compound  case  theory  remark  Hf 4f7/2 core ionization energy (relative to the vacuum level of the surface with no adsorbate, calibrated using one experimental peak) [eV]
amorphous HfO2 with 6.7 OH per nm²  surface Hf atom (bonded to 6 O, and to O of the adsorbate; 2.3 Å below the adsorbate-free surface's top heavy atom; one of 2 alike) beside intact adsorbed MeCHO, coverage 0.84 per nm²  PBEsol ΔSCF on r²SCAN+rVV10 geometries  its lab check passed, but had no case like this; one small patch, and a learned potential made the glass; its calibration, in a metal, may not carry over; a bond of the surface opens; less sure for a transition metal in a compound  20.57